crystal, case, method, remark, result
amorphous SiO2 with 4.1 OH per nm², "reaction BuSH → SBu* + H* (by S-H scission, opening one of the surface's Si-O bonds; BuSH = butanethiol), 1.45 nm² cell, gas at 10 Pa", transition-state theory on r2SCAN+rVV10, this method missed its lab check on sticking probabilities; a lower path may exist; one patch of a glass that a learned potential made; the slab has a lower form; with estimated vibrations, "log10 of the prefactor of the reaction from the adsorbed state in s⁻¹ at 250 °C 11.9; log10 of the first-order rate constant for reaction of the adsorbed species, in s⁻¹, at 250 °C -2.7"
clean copper (111) surface, "reaction EtSH → SH* + C2H5* (EtSH = ethanethiol), 0.88 nm² cell, gas at 10 Pa", transition-state theory on r2SCAN+rVV10, this method missed its lab check on sticking probabilities; with estimated vibrations, "log10 of the prefactor of the reaction from the adsorbed state in s⁻¹ at 250 °C 13.0; log10 of the first-order rate constant for reaction of the adsorbed species, in s⁻¹, at 250 °C 4.2"
clean ruthenium (0001) surface, "reaction [C6H15O3Si]* + Ru(EtCp)(dmpd) → dmpd* + [C6H15O3Si]Ru(EtCp)* (Ru(EtCp)(dmpd) = (2,4-dimethylpentadienyl)(ethylcyclopentadienyl)ruthenium) at a full inhibitor layer of trimethoxy(propyl)silane (bound by Si(nPr)(OMe)3 → SiC6H15O3* + ½ H2; 1.9 per nm²), 1.57 nm² cell, gas at 10 Pa", transition-state theory on r2SCAN+rVV10, "not checked against measurements; from a constrained structure, not a true saddle; with estimated vibrations", "log10 of the prefactor of the reaction from the adsorbed state in s⁻¹ at 250 °C 14.0; log10 of the first-order rate constant for reaction of the adsorbed species, in s⁻¹, at 250 °C -24.6"
a-HfO₂ with an OH site density of 6.7 sites/nm², "reaction SiH4 → SiH3* + H*, 1.19 nm² cell, gas at 10 Pa", transition-state theory on r2SCAN+rVV10, this method missed its lab check on sticking probabilities; a higher saddle may lie on the way; one patch of a glass that a learned potential made; other bonds change too; the saddle covers only part of the step; with estimated vibrations, "log10 of the prefactor of the reaction from the adsorbed state in s⁻¹ at 250 °C 11.2; log10 of the first-order rate constant for reaction of the adsorbed species, in s⁻¹, at 250 °C 4.5"
clean molybdenum (110) surface, "reaction Hf(NMe2)4 → Hf(NMe2)3* + NMe2* (Hf(NMe2)4 = tetrakis(dimethylamido)hafnium) at a full inhibitor layer of aniline (bound by aniline → C6H6N* + ½ H2; 2.6 per nm²), 1.54 nm² cell, gas at 10 Pa", transition-state theory on r2SCAN+rVV10, "not checked against measurements; from a constrained structure, not a true saddle; with estimated vibrations", "log10 of the prefactor of the reaction from the adsorbed state in s⁻¹ at 250 °C 9.0; log10 of the first-order rate constant for reaction of the adsorbed species, in s⁻¹, at 250 °C -21.6"
pristine TiN(100), "reaction Ru(tmm)(CO)3 → Ru(tmm)(CO)2* + CO* (Ru(tmm)(CO)3 = tricarbonyl(trimethylenemethane)ruthenium) at a full inhibitor layer of ethanethiol (bound by EtSH → C2H5S* + ½ H2; 5.0 per nm²), less one molecule per cell,, 1.78 nm² cell, gas at 10 Pa", transition-state theory on r2SCAN+rVV10, "not checked against measurements; a higher saddle may lie on the way; from a constrained structure, not a true saddle; with estimated vibrations", "log10 of the prefactor of the reaction from the adsorbed state in s⁻¹ at 250 °C 13.1; log10 of the first-order rate constant for reaction of the adsorbed species, in s⁻¹, at 250 °C -10.1"
a-Al₂O₃ with an OH site density of 7.2 sites/nm², "reaction O-H* + MoCl5 → O-MoCl4* + HCl at a full inhibitor layer of hexanethiol (bound by HexSH + OH* → C6H13S* + H2O; 4.5 per nm²), less one molecule per cell,, 1.11 nm² cell, gas at 10 Pa", transition-state theory on r2SCAN+rVV10, not checked against measurements; one patch of a glass that a learned potential made; the slab has a lower form; with estimated vibrations, "log10 of the prefactor of the reaction from the adsorbed state in s⁻¹ at 400 °C 10.3; log10 of the first-order rate constant for reaction of the adsorbed species, in s⁻¹, at 400 °C -1.4"
a-Ta₂O₅ with an OH site density of 4.7 sites/nm², "reaction O-[C3H9Si]* + MoO2Cl2 → O-MoOCl2(O[C3H9Si])* at a full inhibitor layer of (dimethylamino)trimethylsilane (bound by SiMe3(NMe2) + H* → SiC3H9* + C2H7N; 3.9 per nm²), less one molecule per cell,, 1.27 nm² cell, gas at 10 Pa", transition-state theory on r2SCAN+rVV10, not checked against measurements; one patch of a glass that a learned potential made; the slab has a lower form; with estimated vibrations, "log10 of the prefactor of the reaction from the adsorbed state in s⁻¹ at 400 °C 13.2; log10 of the first-order rate constant for reaction of the adsorbed species, in s⁻¹, at 400 °C -2.2"
amorphous WO3 with 4.1 OH per nm² (a model of tungsten's native oxide), "reaction butanal → C4H7O* + H* (by C-H scission), 1.46 nm² cell, gas at 10 Pa", transition-state theory on r2SCAN+rVV10, this method missed its lab check on sticking probabilities; a higher saddle may lie on the way; an unconfirmed saddle; its electronic state is in doubt; one patch of a glass that a learned potential made; with estimated vibrations, "log10 of the prefactor of the reaction from the adsorbed state in s⁻¹ at 250 °C 11.7; log10 of the first-order rate constant for reaction of the adsorbed species, in s⁻¹, at 250 °C -10.9"
amorphous Si3N4 with 4.3 NH2 and 4.3 NH per nm², "reaction N-H* + AlMe2(OiPr) → N-AlMe(OiPr)* + CH4 (AlMe2(OiPr) = isopropoxodimethylaluminium), 1.16 nm² cell, gas at 10 Pa", transition-state theory on r2SCAN+rVV10, this method missed its lab check on sticking probabilities; its edge-sharing tetrahedra may be unusually reactive; one patch of a glass that a learned potential made; the slab has a lower form; with estimated vibrations, "log10 of the prefactor of the reaction from the adsorbed state in s⁻¹ at 250 °C 13.1; log10 of the first-order rate constant for reaction of the adsorbed species, in s⁻¹, at 250 °C 1.0"
"hydroxylated monoclinic ZrO2(-111), with 4.5 bridging OH per nm²", "reaction Hf(NMe2)4 → Hf(NMe2)3* + NMe2* (Hf(NMe2)4 = tetrakis(dimethylamido)hafnium), 1.33 nm² cell, gas at 10 Pa", transition-state theory on r2SCAN+rVV10, this method missed its lab check on sticking probabilities; includes a rearrangement of the surface; with estimated vibrations, "log10 of the prefactor of the reaction from the adsorbed state in s⁻¹ at 250 °C 13.2; log10 of the first-order rate constant for reaction of the adsorbed species, in s⁻¹, at 250 °C 0.7"
clean tungsten (110) surface, "reaction [CH3O3S]* + HfCl4 → Cl* + [CH3O3S]HfCl3* at a full inhibitor layer of methanesulfonic acid (bound by MeSO3H → CH3SO3* + ½ H2; 6.1 per nm²), less one molecule per cell,, 1.48 nm² cell, gas at 10 Pa", transition-state theory on r2SCAN+rVV10, not checked against measurements; an unconfirmed saddle; with estimated vibrations, "log10 of the prefactor of the reaction from the adsorbed state in s⁻¹ at 250 °C 13.1; log10 of the first-order rate constant for reaction of the adsorbed species, in s⁻¹, at 250 °C 6.4"